Within r²SCAN+rVV10, Ca on Cd's site in Mg3CdTe4 (P-43m) (an ordered alloy) is found to have a Q_Bader(Ca), q = 0 of 1.47 e.